Calculated properties

Task: estimate the r2SCAN+D3(BJ) result for the neutral $\mathrm{V_{Hf}}$ defect (site 1 of 4) in ordered Hf$_{0.8}$Zr$_{0.2}$S$_{1.8}$Te$_{0.2}$ [P3m1] (supercell of 45 atoms).
Answer: mean radial shift ⟨Δr⟩ of the defect's first neighbours (negative if inward) 0.072 Å and maximum host-atom displacement Δr$_{max}$ 0.726 Å

Q: What does PET-OMAD-S (machine-learned potential) give for Mg2ZrTi [P4mm] (remark: without LO-TO splitting)?
A: The highest-frequency Γ mode without LO–TO splitting is 246 cm-1.